| Compound | Symmetry | Case | Theory | Remark | Result |
|---|---|---|---|---|---|
| cubic perovskite magnesium titanium trioxide | - | - | DFT-r2SCAN | doubtful | reciprocal of the direction-averaged inverse hole effective mass 1.380 m₀ |
| Ti2SiSn | Pmmm | - | PET-OMat-S (machine-learned potential) | - | formation energy from the elements -0.29 eV per atom |
| CrFeCl4 | Cm | -1.2% biaxial strain in the (001) plane | DFT (LDA) | - | average DOS within approximately ±0.2 eV of the Fermi level 0.678 states/eV per atom; spin polarization near the Fermi level -15.72 %; highest spin moment of any atom 3.664 μ_B; elastic strain energy 1.777 meV atom⁻¹; average in-plane stress (σxx + σyy)/2 (tensile > 0) -1.232 GPa |
| OsRuAs4 | P2/m | -0.75% [001] uniaxial strain | GW (G0W0 from PBE) | - | calculated electronic band gap 0.89 eV |
| CGSe (CuGaSe2) | Pmn2_1 | - | PBE+rVV10L | - | average DOS within approximately ±0.4 eV of the Fermi level 0.076 states/eV per atom |
| InGa3Al2P6 | P-4m2 | - | GFN1-xTB (tight binding) | - | lowest optical phonon frequency at Γ (imaginary shown as negative) 55.20 1/cm |
| Bi2FeAlO6 | C2/m | - | WC | doubtful | highest spin moment of any atom 2.084 μ_B |
| KTlBr2 | P-3m1 | - | DFT-PBE | - | cell volume per atom 38.2 Å^3/atom |